First-principles data

Ru_Al at the Σ7 (321)[-111] STGB in CsCl-type RuAl, 1.0 solute atoms per nm² by RPBE (remark: not checked against measurements) -> segregation energy from the same sort of site in bulk RuAl (negative if bound) (most stable site) -0.52 eV